First-principles data

amorphous In-Ga-Zn-O (In:Ga:Zn = 1:3:2), Zn atom (bonded to 4 O; to 5 O without the defect; 2.63 Å from the defect) at an O vacancy holding one H (charge +1; as H on metal; the missing O was bonded to 2 In, 1 Ga and 1 Zn; nearest metals Ga at 1.7 Å, In at 2.1 Å, In at 2.6 Å, Zn at 2.6 Å and Ga at 3.7 Å)
functional: HSE06 on r²SCAN geometries
remark: such values missed their lab check; a learned potential made the glass
C_Q (e²qQ/h) of ⁶⁷Zn: 26.3 MHz

the aqueous cleavage of the Si-N bond of SiF2-NH in the ring SiF2NH(SiH2NH)2 (a cluster model of silicon nitride) by OH⁻, 3 further explicit waters, etchant at 1 mol/L, associative path
functional: r²SCAN-D4/SMD//B3LYP-D4
remark: this method missed its lab check; ωB97M-V's Si-N barriers are far below those from measured etch rates
Gibbs free energy of activation ΔG‡ at 25 °C for the greatest climb from the reactants or any previously reached minimum: 49.4 kJ mol⁻¹
log10 of the per-bond transition state theory rate in s⁻¹ at 25 °C in 1 M etchant: 4.1

wurtzite Al₀.₇₅Sc₀.₂₅N:Zr with 6.25% cation-site substitution and 2.08% of cation sites vacant for charge compensation, (0001) epitaxial film, +2% biaxial strain, alloy modeled by one Al₃₂Sc₁₂Zr₃N₄₈ SQS
functional: DFT (r2SCAN)
remark: not checked against measurements
piezoelectrically stiffened longitudinal sound velocity along the c axis: 8.45 km s⁻¹

aqueous oxidation of the Si-H bond of Si(SiH3)2F-H (a cluster model of silicon) by H2O2 with HF, concerted oxidation pathway, 3 extra explicit waters, 1 mol L⁻¹ pre-associated etchant
functional: PBE0-D3(BJ)/SMD//B3LYP-D4
remark: this method missed its lab check
free energy of the pre-reaction complex with respect to the isolated reactants at 25 °C: 23.0 kJ mol⁻¹
Gibbs energy barrier at 25 °C measured from the free reactants (Si-H and O-O bond scission, Si-O and H-O bond formation, transfer of 4 H): 90.9 kJ mol⁻¹
G(product complex) − G(separated reactants) at 25 °C: -424.8 kJ mol⁻¹

gaseous Hf(NMe2)3(OiPr)⁻, doublet, anion of: tris(dimethylamido)(isopropoxo)hafnium
functional: ωB97X-D3(BJ)
remark: the ion is at best metastable
length of the shortest bond between central Hf and ligand N: 2.104 Å
longest center-to-ligand Hf–N distance: 2.119 Å
r(Hf-O): 1.995 Å
smallest angle between two Hf–N bonds at the same Hf atom: 94 deg
∠(N–Hf–N)_max: 116 deg
smallest N–Hf–O valence angle: 96 deg

transition state of the gas-phase reaction Al(CH3CH(CH3)O)(CH3)2 + SiH3NHSiH3 → Al(CH3CH(CH3)O)(N(SiH3)2)(CH3) + CH4, singlet path; second reactant: a molecular model of an imide bridge; surface modeled: silicon nitride
functional: ωB97X-D3(BJ)
length of the forming H–C bond: 1.47 Å
MBO of the forming H–C bond: 0.42

gaseous POF3⁻, doublet, anion of: phosphoryl fluoride
functional: ωB97X-D3(BJ)
r(P-O): 1.482 Å
length of the shortest bond between central P and ligand F: 1.613 Å
longest center-to-ligand P–F distance: 1.710 Å
smallest angle between two P–F bonds at the same P atom: 89 deg
∠(F–P–F)_max: 149 deg
smallest F–P–O valence angle: 105 deg

amorphous Al₂O₃ surface with an OH density of 7.2 nm⁻², dicarbonyl(cyclopentadienyl)(ethyl)ruthenium adsorbed, lateral cell area 1.11 nm², under 10 Pa of gas
functional: transition-state theory on optB88-vdW//r²SCAN+rVV10
remark: not checked against measurements; includes a surface proton's move; one patch of a glass that a learned potential made; the slab has a lower form
base-10 logarithm of the equilibrium fractional coverage of the intact adsorbate at 250 °C, without reactions: -5.3

gas-phase ion-pair formation e⁻ + SiMe3(OCH2CF3) → SiMe3⁺ + OCH2CF3⁻ + e⁻
functional: r²SCAN-D4//ωB97X-D3(BJ)
remark: not checked against measurements
thermochemical onset at 0 K: 8.75 eV

SiO₂ in the amorphous state, reaction Si-O + CH3OH → Si-OCH3 + H-O of one molecule with one Si-O bond, attack on Si bonded to 4 O, cleaving one typical 1.61 Å bond to O that bridges 2 Si at 158°
functional: PBE0-D3(BJ) on r²SCAN+rVV10 geometries
remark: barely checked against measurements; a learned potential made the glass; probably about 0.2 eV too low, to judge by coupled cluster on molecules
TS energy (relative to the isolated molecule and bare glass): 1.35 eV
transition-state energy above the molecule's lowest state beside the bond: 1.61 eV

α-GaN, Sn_{Ga}, charge +1, atom: Ga with 4 N at 1.93 to 1.97 Å, 3.2 Å from the defect
functional: PBEsol ΔSCF on r²SCAN geometries
remark: such values missed their lab check, which had only other elements
binding-energy shift of the Ga 2p photoemission peak from its position in the defect-free material: 0.44 eV

gas-phase reaction PtF4 → PtF3 + F
functional: a collision-limit estimate on CCSD(T)//PBE0-D3(BJ)
remark: not checked against measurements; spin-orbit coupling is treated only roughly; the program warned about an electronic state
log10 of an upper bound on the high-pressure rate constant in s⁻¹ at 200 °C: -9.2
log10 of an upper bound on the high-pressure rate constant in s⁻¹ at 300 °C: -4.5
log10 of an upper bound on the high-pressure rate constant in s⁻¹ at 400 °C: -1.2

one Cu atom on free-standing graphene with a divacancy, where it lands, in a periodic sheet of 70 atoms
functional: r²SCAN+rVV10
work function on the side with the atom: 4.82 eV

a free-standing (001) film of 6 cation layers cut from polar orthorhombic (Pca21) ZrO2, polar axis c, with 4 H2O taken up on each face per 27 Å² cell, faces named by its polarization as cut
functional: LDA on r²SCAN+rVV10 geometries
remark: not checked against measurements
ΔE_bulk of the parent phase relative to the m-phase (P21/c): 40.1 meV per cation

intermediate in the aqueous cleavage of the Si-O bond of Si(OH)2-O in the ring Si(OH)2O(Si(OH)2O)2 (a cluster model of strained SiO2) by water (helped by H3PO4), 3 further explicit waters, etchant at 1 mol/L, associative path; at this point: adduct
functional: ωB97M-V/SMD//B3LYP-D4
Wiberg bond index of the Si–O bond to the leaving group: 0.60
IAO-derived charge of the silicon center: 1.90 e
leaving O atom charge (IAO): -1.03 e

amorphous In-Ga-Zn-O (In:Ga:Zn = 10:1:1), In atom (bonded to 5 O; 2.54 Å from the defect) at interstitial H (charge +1; as a hydroxyl; nearest metals In at 2.5 Å, In at 2.7 Å, Ga at 2.7 Å, In at 2.8 Å and In at 2.9 Å)
functional: LAK on r²SCAN geometries
remark: such values missed their lab check, which had only other elements; a learned potential made the glass; includes a lasting rearrangement of the glass
QCC C_Q for In-115: 260 MHz

SiHN(CH₃)₂(ads) → SiN(CH₃)₂(ads) + H(ads) on NiSi(111) with mixed Ni/Si termination
functional: harmonic transition-state theory on r²SCAN+rVV10//rev-vdW-DF2
remark: the same calculation in rev-vdW-DF2 missed its lab check on barriers
lg(k_fwd/s⁻¹) at 200 °C: 7.1
lg(k_fwd/s⁻¹) at 300 °C: 8.2
lg(k_fwd/s⁻¹) at 400 °C: 9.0
log10 of the backward rate constant in site⁻¹ s⁻¹ at 300 °C and unit coverages: 3.8

Si(001)-(2×1):Cl surface, band of the symmetric Si-Cl stretch of Cl bonded to Si (mixed with the motion of the slab's own bonds; Si-Si stretch of Si bonded to three Cl and Si; one mode per cell) at the reacting site after the step SiCl2(g) + Cl* → SiCl3* (at a surface Si atom), simulation cell of 2.4 nm²
functional: DFT (PBEsol)
remark: not checked against measurements; the product may have lower forms; less sure, as it couples to atoms that were held; rough, from few k-points
in-plane infrared intensity Ix + Iy per cell: 3.3 km/mol

reaction of adsorbed Ta(CH₃)₄Cl with adsorbed H to form adsorbed Ta(CH₃)₃Cl and adsorbed CH₄ on the Al-terminated (110) facet of Al₃Ta
functional: rev-vdW-DF2
remark: a lower path, on which other bonds change too, may exist
length of the breaking Ta-C bond in the transition state: 2.48 Å
C···H distance in the TS geometry (bond making): 1.35 Å
magnitude of the imaginary vibrational wavenumber at the saddle point, slab kept rigid: 706 cm^-1
net Bader charge of the adsorbate at the transition state: -1.70 e
ΔE_ZPE‡ for the forward reaction: 0.00 eV

RhAl deposition on RhAl(110) (Al/Rh termination) by thermal ALD with successive [RhCl(CO)₂]2, Al(CH₃)₂Cl and H₂ exposures, doses: 10 Pa for 2 s then 100 Pa for 10 s then 100 Pa for 10 s, with 5 s purges
functional: a mean-field microkinetic model on optB88-vdW//rev-vdW-DF2 (worse than guessing on published processes)
remark: this model missed its lab check; growth from the precursor alone may be false; the model has no sink for the precursor's carbon, so any that stays limits growth; no sign that the precursor is stable; near this end, the cycles swing, perhaps falsely, and their mean is taken
maximum ALD window temperature in a 50–400 °C scan: 175 °C

clean (111) surface of copper, Sb atom (bonded to 3 Cl, and to Cu of the surface) of intact adsorbed SbCl3, θ = 1.14 nm⁻²
functional: r²SCAN on r²SCAN+rVV10 geometries
remark: at best metastable, as a reacted form is lower
Bader charge on Sb in the ground state: 1.41 e
final-state Bader charge of Sb, including the core-hole charge: 1.17 e
adsorbate Bader electron gain in the core-hole state (overstates charge transfer): 1.08

Ag (Fm-3m), freestanding [110]-oriented nanowire, 0.78 nm in diameter,, periodic cell of 8 atoms, current parallel to the wire at 300 K, weighted by atomic-sphere projections
functional: DFT (r2SCAN)
proportion of the total ballistic conductance G_bal on atoms with reduced coordination: 87.0 %

a-GaZnO (Ga:Zn = 2:1), O atom (neighbours Ga at 1.81 Å (which has 4 O), Ga at 1.86 Å (3 O), Zn at 1.98 Å (5 O); 2.92 Å from the defect) at an O vacancy (charge +1; the missing O was bonded to 2 Ga and 2 Zn; nearest metals Ga at 1.8 Å, Zn at 2.1 Å, Ga at 2.4 Å, Zn at 2.5 Å and Ga at 3.4 Å)
functional: DFT (r2SCAN)
remark: a learned potential made the glass; this form is never the stable one in HSE06
local s spin magnetization inside the PAW sphere: 0.006 electrons
p spin population ρp inside the atom's PAW sphere: 0.050 electrons

polar orthorhombic (Pca21) Hf0.5Zr0.5O2 with Lu on 6.25% of the cation sites and compensating vacancies on 1.56% of the O sites, stress-free, one quasi-random Hf15Zr15Lu2O63 cell
functional: hybrid DFT (HSE06)
remark: not checked against measurements
mean electronic dielectric constant: 4.48